Simulation summary

Calculations on the (001) surface of MnNi2 (space group I41/amd) (10.8 Å film) with PBEsol+DMFT yield a largest screened d-shell local moment in the paramagnetic phase of 3.886 μB and a maximum short-time (τ = 0) d-shell moment of 3.974 μB. Calculations on a (0001)-oriented surface of Al<sub>4</sub>NiRh<sub>2</sub> (space group No. 166) (6.7 Å slab) with PBEsol+DMFT yield a largest screened d-shell local moment in the paramagnetic phase of 0.036 μB, a maximum short-time (τ = 0) d-shell moment of 1.082 μB and a m*/m<sub>band</sub> of 1.054. With PBEsol+DMFT, we obtain for Re substituting for W (next to 3 Mo, 2 Nb and 3 W) in Nb2W5Mo5 (space group C2/m) (20% Re) a largest screened d-shell local moment in the paramagnetic phase of 0.056 μB and a maximum short-time (τ = 0) d-shell moment of 1.734 μB. Calculations on Co<sub>2</sub>Mo<sub>2</sub>W (space group No. 107) with PBEsol+DMFT yield a largest screened d-shell local moment in the paramagnetic phase of 0.667 μB, a maximum short-time (τ = 0) d-shell moment of 1.771 μB and a m*/m<sub>band</sub> of 1.879. With PBEsol+DMFT, we obtain for Mn<sub>2</sub>Ca<sub>2</sub>P<sub>2</sub>N (space group No. 12) a largest screened d-shell local moment in the paramagnetic phase of 0.503 μB, a maximum short-time (τ = 0) d-shell moment of 2.040 μB and a m*/m<sub>band</sub> of 1.445. With PBEsol+DMFT, we obtain for Au<sub>4</sub>VSc (space group No. 123) a largest screened d-shell local moment in the paramagnetic phase of 2.382 μB and a maximum short-time (τ = 0) d-shell moment of 2.859 μB. With PBEsol+DMFT, we obtain for MoSi<sub>7</sub>C<sub>8</sub> (space group No. 156) a largest screened d-shell local moment in the paramagnetic phase of 0.148 μB and a maximum short-time (τ = 0) d-shell moment of 1.743 μB. Calculations on the (100) surface of Ti2VGe2 (space group P4/mbm) (9.8 Å film) with PBEsol+DMFT yield a largest screened d-shell local moment in the paramagnetic phase of 1.932 μB and a maximum short-time (τ = 0) d-shell moment of 2.622 μB. With PBEsol+DMFT, we obtain for a substitutional Co impurity at the Ru site (site 4 of 9) in Ir<sub>5</sub>Ru<sub>9</sub> (space group No. 156) (with 11.1% cobalt) a largest screened d-shell local moment in the paramagnetic phase of 0.725 μB and a maximum short-time (τ = 0) d-shell moment of 1.666 μB. Calculations on Co substituting for Al (12-fold site) in Mn3Al10 (space group P63/mmc) (1 in 20) with PBEsol+DMFT yield a largest screened d-shell local moment in the paramagnetic phase of 0.697 μB and a maximum short-time (τ = 0) d-shell moment of 2.052 μB. With PBEsol+DMFT, we obtain for a (11-20)-oriented surface of 1T-palladium diselenide (3.8 Å slab) a largest screened d-shell local moment in the paramagnetic phase of 0.050 μB, a maximum short-time (τ = 0) d-shell moment of 0.835 μB and a m*/m<sub>band</sub> of 1.052. Calculations on a (110)-oriented surface of Zn<sub>3</sub>CoTi<sub>4</sub> (space group No. 123) (6.4 Å slab) with PBEsol+DMFT yield a largest screened d-shell local moment in the paramagnetic phase of 0.724 μB, a maximum short-time (τ = 0) d-shell moment of 1.879 μB and a m*/m<sub>band</sub> of 1.515. Calculations on Zn<sub>2</sub>CoMn (space group No. 47) with PBEsol+DMFT yield a largest screened d-shell local moment in the paramagnetic phase of 3.097 μB and a maximum short-time (τ = 0) d-shell moment of 3.314 μB. Calculations on a neutral Co-site vacancy (next to 4 Al, 4 Co, 3 Ni and 1 Pt) in Al<sub>2</sub>NiPtCo<sub>4</sub> (space group No. 12) (supercell of 32 atoms) with PBEsol+DMFT yield a largest screened d-shell local moment in the paramagnetic phase of 0.809 μB and a maximum short-time (τ = 0) d-shell moment of 1.558 μB. With PBEsol+DMFT, we obtain for TiKF<sub>2</sub>Cl<sub>2</sub> (space group No. 123) a largest screened d-shell local moment in the paramagnetic phase of 0.978 μB and a maximum short-time (τ = 0) d-shell moment of 1.259 μB. Calculations on a neutral O-site vacancy (2-fold site) in Cu<sub>2</sub>MnO<sub>5</sub> (space group No. 12) (supercell of 32 atoms) with PBEsol+DMFT yield a largest screened d-shell local moment in the paramagnetic phase of 2.899 μB and a maximum short-time (τ = 0) d-shell moment of 3.151 μB. With PBEsol+DMFT, we obtain for a (010)-oriented surface of SnPd<sub>2</sub>BaSb (space group No. 11) (7.0 Å slab) a largest screened d-shell local moment in the paramagnetic phase of 0.026 μB, a maximum short-time (τ = 0) d-shell moment of 0.669 μB and a m*/m<sub>band</sub> of 1.010. Calculations on CoIrW<sub>6</sub> (space group No. 200) with PBEsol+DMFT yield a largest screened d-shell local moment in the paramagnetic phase of 0.479 μB and a maximum short-time (τ = 0) d-shell moment of 1.575 μB. Calculations on a substitutional In impurity at the Cr site in CrNbN (space group No. 129) (1/8 substitution) with PBEsol+DMFT yield a largest screened d-shell local moment in the paramagnetic phase of 0.365 μB and a maximum short-time (τ = 0) d-shell moment of 2.000 μB. Calculations on a neutral Ni-site vacancy (next to 4 Fe and 8 Ni) in ZnNi<sub>6</sub>Fe (space group No. 123) (supercell of 32 atoms) with PBEsol+DMFT yield a largest screened d-shell local moment in the paramagnetic phase of 2.466 μB and a maximum short-time (τ = 0) d-shell moment of 2.712 μB. With PBEsol+DMFT, we obtain for a substitutional Cu impurity at the Hf site in tetragonal perovskite strontium hafnate (1/6 substitution) a largest screened d-shell local moment in the paramagnetic phase of 0.239 μB and a maximum short-time (τ = 0) d-shell moment of 0.971 μB. With PBEsol+DMFT, we obtain for Mo3Ir (space group Pm-3n) a largest screened d-shell local moment in the paramagnetic phase of 0.148 μB and a maximum short-time (τ = 0) d-shell moment of 1.769 μB. With PBEsol+DMFT, we obtain for TlRuTeO<sub>6</sub> (space group No. 149) a largest screened d-shell local moment in the paramagnetic phase of 0.903 μB and a maximum short-time (τ = 0) d-shell moment of 1.671 μB. Calculations on the (001) surface of Fe2PdNi6 (space group C2/m) (14.3 Å film) with PBEsol+DMFT yield a largest screened d-shell local moment in the paramagnetic phase of 2.615 μB and a maximum short-time (τ = 0) d-shell moment of 2.798 μB.